Simulation summary

EV93 run on Bi2Sb2SeTe5 (No. 12), neutral Sb-on-Te antisite defect (SbTe) (next to 3 Bi), 40-atom cell finished: calculated HOMO-LUMO gap = 0.000 eV
PBEsol run on MgMo2O5 (Cmcm), S substituting for O (next to 1 Mg and 3 Mo), 1 in 30 (remark: doubtful: the cells may differ in a second way, such as a distortion that only some of them made, so their differences needn't come from the stated change) finished: energy of substitution = 2.78 eV
PBEsol run on (010) MgRhSi2 surface (No. 63), 8.9 Å film finished: surface formation energy = 1.30 J/m²
r²SCAN+rVV10 run on (001) Sc6Rh5Ge surface (No. 71), 6.8 Å film finished: surface formation energy = 1.86 J/m²
mBEEF run on Pb4Se3Te (No. 139), neutral Te interstitial (Te(i)), 32-atom cell, from the pure elements (remark: doubtful: it includes the strain energy of another functional's geometry) finished: energy of formation = 2.03 eV
optPBE-vdW run on GeSiCSn (No. 8), Ga-on-Si substitution (GaSi) (site 3 of 3), 16.7% Ga finished: DOS within ~0.4 eV of EF = 0.138 states/eV per atom
HSE06 run on YBiO3 (R-3), (0001) surface, 9.8 Å film finished: ionization potential = 6.90 eV
vdW-DF-C09 run on (001) Cs2Po5 surface (No. 12), 15.9 Å film (remark: doubtful: it includes the strain energy of another functional's geometry) finished: surface formation energy = 0.32 J/m²
PBEsol run on Ba8La (I4/mmm), neutral Ba vacancy (next to 10 Ba and 2 La), 27-atom cell, La-rich finished: energy of formation = 1.30 eV
PET-MAD-S 1.6 (machine-learned potential) run on NbV6Mo2 (No. 12) finished: minimum optical phonon frequency ω_min at the Γ point (imaginary modes negative) = 100.6 cm-1
HSE06 run on (10-10) Ca4RhAu3 surface (No. 166), 5.7 Å film finished: electron work function = 2.88 eV
MACE-MPA-0 (machine-learned potential) run on BaPbHgO2Br2 (No. 8), neutral Br-on-Pb antisite defect (BrPb), 28-atom cell, from the pure elements finished: energy of formation = 3.09 eV